Computed values

- amorphous InGaZnO_x (In/Ga/Zn molar ratio 3/1/2), Ga atom (bonded to 4 O; 3.28 Å from the defect) at an O vacancy holding two H (charge 0; as two H on metals; the missing O was bonded to 1 In and 2 Zn; nearest metals Zn at 2.0 Å, In at 2.0 Å, Zn at 2.3 Å, In at 3.2 Å and Ga at 3.5 Å): LAK on r2SCAN geometries (remark: such values missed their lab check; a learned potential made the glass) ⁷¹Ga quadrupole coupling C_Q (eQV_zz/h) 19.6 MHz
- amorphous InGaZnO_x (In/Ga/Zn molar ratio 2/1/2), Ga atom (bonded to 4 O; 3.34 Å from the defect) at an O vacancy holding one H (charge -1; as H on metal; the missing O was bonded to 3 In and 1 Ga; nearest metals Ga at 1.8 Å, In at 2.2 Å, In at 2.4 Å, In at 2.5 Å and Ga at 3.4 Å): LAK on r2SCAN geometries (remark: such values missed their lab check; a learned potential made the glass; it may ionize in a larger cell; metals trap two of the electrons, and in HSE06 such forms are almost never as stable as charge +1) ⁷¹Ga quadrupole coupling C_Q (eQV_zz/h) -18.4 MHz
- amorphous oxide of Ga and Zn in the atomic ratio 5:1, Ga atom (bonded to 5 O at 1.91 to 2.07 Å), pristine, quenched model 6: r2SCAN (remark: such values missed their lab check; a learned potential made the glass; the sign means little, as η is near 1) ⁷¹Ga quadrupole coupling C_Q (eQV_zz/h) -13.9 MHz, ηQ 1
- amorphous InGaZnO_x (In/Ga/Zn molar ratio 2/3/1), Ga atom (bonded to 4 O at 1.83 to 1.93 Å) (the higher in coupling of 2 such), pristine, quenched model 4: HSE06 on r2SCAN geometries (remark: such values missed their lab check; a learned potential made the glass) ⁷¹Ga quadrupole coupling C_Q (eQV_zz/h) 17.9 MHz
- amorphous Ga-Zn oxide (Ga:Zn = 1:1), Ga atom (bonded to 4 O at 1.80 to 1.90 Å) (the lower in coupling of 2 such), defect-free, quenched sample 4: r2SCAN (remark: such values missed their lab check; a learned potential made the glass) ⁷¹Ga quadrupole coupling C_Q (eQV_zz/h) -12.2 MHz, ηQ 0.85
- amorphous InGaZnO_x (In/Ga/Zn molar ratio 3/2/1), Ga atom (bonded to 4 O; to 5 O without the defect; 2.57 Å from the defect) at an O vacancy (charge 0; the missing O was bonded to 1 In and 2 Ga; nearest metals In at 1.7 Å, Ga at 1.8 Å, Ga at 2.6 Å, Ga at 3.1 Å and In at 3.8 Å): HSE06 on r2SCAN geometries (remark: such values missed their lab check; a learned potential made the glass) ⁷¹Ga quadrupole coupling C_Q (eQV_zz/h) 29.7 MHz
- amorphous oxide of Ga and Zn in the atomic ratio 1:2, Ga atom (with a share of the trapped electrons; neighbours O at 1.88, 1.94, 1.96 and 2.11 Å; nearest metal Ga at 2.56 Å; 1.87 Å from the defect) at an O vacancy holding one H (charge -1; as H on metal; the missing O was bonded to 3 Ga; nearest metals Ga at 1.5 Å, Ga at 1.9 Å, Ga at 2.0 Å, Zn at 2.5 Å and Zn at 3.4 Å): LAK on r2SCAN geometries (remark: such values missed their lab check; a learned potential made the glass; it may ionize in a larger cell; metals trap two of the electrons, and in HSE06 such forms are almost never as stable as charge +1) ⁷¹Ga quadrupole coupling C_Q (eQV_zz/h) -15.1 MHz, ηQ 0.81
- amorphous Ga₂O₃, Ga atom (bonded to 4 O; 3.76 Å from the defect) at an O vacancy holding two H (charge 0; as two H on metals; the missing O was bonded to 3 Ga; nearest metals Ga at 1.8 Å, Ga at 1.9 Å, Ga at 2.0 Å, Ga at 2.8 Å and Ga at 3.2 Å): LAK on r2SCAN geometries (remark: such values missed their lab check; a learned potential made the glass) ⁷¹Ga quadrupole coupling C_Q (eQV_zz/h) 16.5 MHz
- amorphous InGaZnO_x (In/Ga/Zn molar ratio 1/3/2), Ga atom (bonded to 4 O; 3.05 Å from the defect) at an O vacancy holding one H (charge -1; as H on metal; the missing O was bonded to 2 Ga and 1 Zn; nearest metals Ga at 1.5 Å, Ga at 1.7 Å, Zn at 2.3 Å, Ga at 3.2 Å and Ga at 3.3 Å): r2SCAN (remark: such values missed their lab check; a learned potential made the glass; metals trap two of the electrons, and in HSE06 such forms are almost never as stable as charge +1) ⁷¹Ga quadrupole coupling C_Q (eQV_zz/h) -20.0 MHz, ηQ 0.42
- amorphous oxide of In and Ga in the atomic ratio 1:2, Ga atom (neighbours O at 1.83, 1.84 and 1.87 Å; H at 1.62 Å; nearest metal Ga at 3.00 Å; 1.44 Å from the defect) at an O vacancy holding one H (charge -1; as H on metal; the missing O was bonded to 1 In and 3 Ga; nearest metals Ga at 1.4 Å, Ga at 2.0 Å, Ga at 2.3 Å, In at 3.1 Å and Ga at 3.3 Å): HSE06 on r2SCAN geometries (remark: such values missed their lab check; a learned potential made the glass; metals trap two of the electrons, and in HSE06 such forms are almost never as stable as charge +1) ⁷¹Ga quadrupole coupling C_Q (eQV_zz/h) -21.3 MHz, ηQ 0.63
- amorphous In-Ga-Zn oxide (In:Ga:Zn = 1:1:4), Ga atom (with a share of the trapped electrons; neighbours O at 1.91, 1.93 and 1.95 Å; nearest metal Zn at 2.52 Å; 2.56 Å from the defect) at interstitial H (charge -1; as a hydroxyl; nearest metals Zn at 2.4 Å, Ga at 2.6 Å, Zn at 2.6 Å, Ga at 2.7 Å and Zn at 2.8 Å): HSE06 on r2SCAN geometries (remark: such values missed their lab check; a learned potential made the glass; the structure isn't a minimum in HSE06; it may ionize in a larger cell; metals trap two of the electrons, and in HSE06 such forms are almost never as stable as charge +1; includes a lasting rearrangement of the glass) ⁷¹Ga quadrupole coupling C_Q (eQV_zz/h) -28.3 MHz, ηQ 0.45
- amorphous oxide of In and Ga in the atomic ratio 1:5, Ga atom (bonded to 4 O at 1.82 to 1.90 Å) (the highest in coupling of 3 such), pristine, quenched model 8: HSE06 on r2SCAN geometries (remark: such values missed their lab check; a learned potential made the glass) ⁷¹Ga quadrupole coupling C_Q (eQV_zz/h) 22.2 MHz
- a-InGaZnO₄ model prepared by cooling at 3 K/ps, Ga atom (bonded to 4 O; 3.89 Å from the defect) at an O vacancy holding one H (charge -1; as H on metal; the missing O was bonded to 2 In and 1 Zn; nearest metals In at 1.8 Å, In at 1.9 Å, Zn at 2.2 Å, Ga at 3.3 Å and Zn at 3.5 Å): LAK on r2SCAN geometries (remark: such values missed their lab check; a learned potential made the glass; it may ionize in a larger cell; metals trap two of the electrons, and in HSE06 such forms are almost never as stable as charge +1) ⁷¹Ga quadrupole coupling C_Q (eQV_zz/h) -9.0 MHz
- amorphous InGaZnO_x (In/Ga/Zn molar ratio 2/1/3), Ga atom (bonded to 5 O at 1.89 to 2.03 Å), pristine, quenched model 4: r2SCAN (remark: such values missed their lab check; a learned potential made the glass) ⁷¹Ga quadrupole coupling C_Q (eQV_zz/h) 21.4 MHz, ηQ 0.84
- amorphous InGaZnO_x (In/Ga/Zn molar ratio 10/1/1), Ga atom (bonded to 4 O; 3.80 Å from the defect) at an O vacancy (charge 0; the missing O was bonded to 2 In and 1 Ga; nearest metals In at 1.7 Å, Ga at 1.8 Å, In at 2.6 Å, Zn at 3.7 Å and Ga at 3.8 Å): HSE06 on r2SCAN geometries (remark: such values missed their lab check; a learned potential made the glass) ⁷¹Ga quadrupole coupling C_Q (eQV_zz/h) 15.8 MHz
- amorphous InGaZnO_x (In/Ga/Zn molar ratio 1/2/1), Ga atom (bonded to 4 O; 3.96 Å from the defect) at an O vacancy (charge 0; the missing O was bonded to 1 In, 1 Ga and 1 Zn; nearest metals Ga at 1.7 Å, Zn at 1.7 Å, In at 2.9 Å, Ga at 3.1 Å and Ga at 3.2 Å): LAK on r2SCAN geometries (remark: such values missed their lab check; a learned potential made the glass; includes a lasting rearrangement of the glass; the sign means little, as η is near 1) ⁷¹Ga quadrupole coupling C_Q (eQV_zz/h) -10.1 MHz